C dangling bond (backed by three C, a C on a Si site of the top layer) with N in place of the C near the interface of SiO2 on the polar faces of 4H-SiC (model 4), 1.1 Å from the SiO2/4H-SiC(0001) Si-face interface (interface 1), on the 4H-SiC side
functional: HISS
remark: one site in one model; not checked against measurements
passivation reaction energy (negative if exothermic) exchanging atoms with N2 molecules and graphite (Fermi level at mid-gap of 4H-SiC): 0.57 eV